DFT results

formula & symmetry & system & functional & remark & result & lab value \\
\hline
Zr$_{2}$N$_{2}$Po & P2$_{1}$/m, monoclinic & temperature: 300, doping: 20 & r2SCAN with spin-orbit coupling & - & conductivity effective mass at an electron concentration of 10²⁰ cm⁻³ and 300 K 0.59 m0; power factor S²σ at optimal electron doping at 300 K for a relaxation time of 10 fs 14.9 μW/(cm K²); n-type PF_max (best axis, 300 K, τ = 10 fs) 24.7 μW/(cm K²); p-type conductivity mass at 300 K and a doping level of 10²⁰ cm⁻³ 0.33 m0; p-type PF_max (300 K, τ = 10 fs) 4.2 μW/(cm K²); p-type PF_max (best axis, 300 K, τ = 10 fs) 7.0 μW/(cm K²) & - \\
Ni11Fe2O14 & P-1 & ion: Cu, by: interstitial, directions: 1 & HSE06 (on a learned potential's structures, which DFT didn't relax again where its forces were small, with any size correction from that potential's own relaxations, and in HSE06's lattice) & - & HSE06 diffusion barrier for interstitial copper along the most favourable path 4.83 eV & - \\
Nb$_{14}$C$_{6}$NTe$_{7}$Se$_{7}$ & P3, trigonal & - & r2SCAN+rVV10 & - & mean atomic volume 18 A^3/atom & - \\
V14Mo14O76Te & R3 & - & r2SCAN+rVV10 & - & mean atomic volume 14 A^3/atom & - \\
chalcopyrite lithium indium telluride & - & (110) slab & r2SCAN+rVV10 & - & ionization potential 5.8 eV & - \\
magnesium mercury oxide (MgHg$_{2}$O$_{2}$) & R$\bar{3}$m, rhombohedral & - & r2SCAN & - & mean atomic volume 16 A^3/atom & - \\
LaMg$_{8}$ intermetallic & I4/mmm, tetragonal & (301) slab & r2SCAN & - & work function Φ 3.5 eV & - \\
manganese aluminum silicide (MnAl$_{2}$Si) & P4/nmm, tetragonal & - & r2SCAN & - & mass density 4.37 g cm⁻³; ΔE vs. competing phases 186 meV atom⁻¹; atomization energy per atom 3.83 eV/atom; DOS at the Fermi level 0.45 per eV per atom & - \\
strontium palladium silicide (SrPdSi) & P2$_{1}$3, cubic & (210) slab & r2SCAN & - & work function Φ 3.4 eV & - \\
low-pressure magnesium boron nitride & - & - & r2SCAN & - & mass density 2.42 g cm⁻³; ΔE vs. competing phases 12 meV atom⁻¹; atomization energy per atom 4.71 eV/atom & density 2.4 g/cm³ (hexagonal, Mg3BN3(I), low-pressure phase, calculated from lattice parameters) \\
Hf$_{3}$CO$_{4}$ & Pnma, orthorhombic & - & r2SCAN & - & calculated energy band gap 0.6 eV & - \\
zirconium nitride (Zr$_{7}$N$_{8}$) & Cmcm, orthorhombic & - & r2SCAN & - & mass density 6.53 g cm⁻³; atomization energy per atom 7.04 eV/atom; DOS at the Fermi level 0.198 per eV per atom & - \\
calcium niobium oxide (Ca$_{4}$Nb$_{2}$O$_{9}$) & P2$_{1}$/c, monoclinic & (100) slab & r2SCAN & - & specific surface energy 1.1 J m⁻² & - \\
magnesium cadmium telluride (MgCdTe$_{2}$) & Pna2$_{1}$, orthorhombic & - & r2SCAN+rVV10, without spin-orbit coupling, at 300 K & - & m*$_{DOS}$,e 0.17 m0; valence-band DOS effective mass 1.78 m0 & - \\
MgPt$_{4}$Zn$_{11}$ intermetallic & P4/mmm, tetragonal & - & r2SCAN & - & mean atomic volume 14 A^3/atom & - \\
Cu$_{3}$Ge$_{4}$O$_{12}$H$_{2}$ & P$\bar{1}$, triclinic & - & r2SCAN+U+rVV10 & the magnetic order is undecided & net magnetization 0.0 μB/atom & - \\
In$_{3}$Te$_{2}$Se & I4/mmm, tetragonal & - & r2SCAN+rVV10 & - & heat of formation -0.4 eV/atom & - \\
scandium titanium tantalum carbide (Sc$_{3}$TiTa$_{4}$C$_{8}$) & R$\bar{3}$m, rhombohedral & - & r2SCAN & - & heat of formation -0.8 eV/atom & - \\
zirconium gallium bismuth antimonide (Zr$_{2}$GaBi$_{2}$Sb) & P$\bar{4}$m2, tetragonal & - & r2SCAN & - & bulk elastic modulus 89 GPa & - \\
GeSi$_{4}$H$_{2}$Cl & C2/m, monoclinic & - & r2SCAN+rVV10 & - & shear modulus 19 GPa; modulus of elasticity 46 GPa & - \\
Sc4Ru2ZnGa & P4/mmm & (112) surface & r2SCAN & - & specific surface energy 1.6 J m⁻² & - \\
cesium palladium titanium telluride (CsPd$_{2}$Ti$_{4}$Te$_{8}$) & R$\bar{3}$m, rhombohedral & - & r2SCAN+rVV10 & - & mean atomic volume 28 A^3/atom & - \\
titanium gallium aluminum silicide (Ti$_{2}$GaAl$_{4}$Si) & Cmmm, orthorhombic & - & PBEsol & - & mass density 4.15 g cm⁻³; ΔE vs. competing phases -1 meV atom⁻¹; DOS at the Fermi level 0.27 per eV per atom & - \\
Nb3Si5As & C2 & (20-1) surface & r2SCAN & on (20−1), with the saddle 0.15 eV below the gas & dissociative adsorption barrier of gas-phase H$_{2}$ (r2SCAN) 0 eV & - \\